DFT results

When the (001) surface of Ag3 In1 in Pmmn, orthorhombic (film thickness 5.1 Å) is calculated with DFT-r2SCAN, the density of states within about 0.2 eV of the Fermi level is 0.343 states/eV per atom.
When the (101) surface of Al3 Mn2 Ni1 in P4/mmm, tetragonal (film thickness 8.0 Å) is calculated with optB86b-vdW, the density of states within about 0.2 eV of the Fermi level is 0.601 states/eV per atom, the spin polarisation near the Fermi level is -7.90 % and the largest spin moment on one atom is 3.467 μB.
We ran DFT-r2SCAN on the (001) surface of Nb10Mo in C2/m (18.5 Å film) and found that its density of states within about 0.2 eV of the Fermi level is 1.241 states/eV per atom.
We ran DFT-r2SCAN on the (100) surface of double perovskite Sr$_2$IrCuO$_6$ (film thickness 8.0 Å) (remark: not the ground state) and found that its density of states within about 0.2 eV of the Fermi level is 0.235 states/eV per atom, its spin polarisation near the Fermi level is -6.92 % and its largest spin moment on one atom is 1.228 μB.
When Co1 Ni2 Sn4 in C2/m, monoclinic is calculated with DFT-HSE06, the density of states within about 0.2 eV of the Fermi level is 0.365 states/eV per atom.
We ran r2SCAN+D3(BJ) on a nanosheet of Mo3 S5 Se5 Ta2 in Cm, monoclinic (1L nanosheet) and found that its density of states within about 0.2 eV of the Fermi level is 0.393 states/eV per atom.
When the (110) surface of Ga3 Pd1 Sc4 in P4/mmm, tetragonal (film thickness 11.7 Å) is calculated with GAM, the density of states within about 0.2 eV of the Fermi level is 0.758 states/eV per atom.
When the (100) surface of La1 Pd1 Rh1 Si2 in I$\bar{4}$m2, tetragonal (film thickness 8.3 Å) is calculated with r2SCAN+SOC, the density of states within about 0.2 eV of the Fermi level is 0.462 states/eV per atom.
When the (11$\bar{2}$0) surface of Ge2 Ir1 Mg4 Rh1 in P$\bar{6}$m2, hexagonal (film thickness 6.4 Å) is calculated with DFT-HSE06 (remark: doubtful), the density of states within about 0.2 eV of the Fermi level is 0.384 states/eV per atom.
When the (100) surface of Co1 Si1 Zr1 in P4/nmm, tetragonal (film thickness 13.0 Å) is calculated with r2SCAN+rVV10, the density of states within about 0.2 eV of the Fermi level is 0.643 states/eV per atom.
When Hf1 N4 Ti1 Zr2 in P4mm, tetragonal is calculated with MS-PBEl, the density of states within about 0.2 eV of the Fermi level is 0.358 states/eV per atom.
When the (010) surface of Ag3 In1 Mg2 in Cmmm, orthorhombic (film thickness 20.8 Å) is calculated with DFT-r2SCAN, the density of states within about 0.2 eV of the Fermi level is 0.275 states/eV per atom.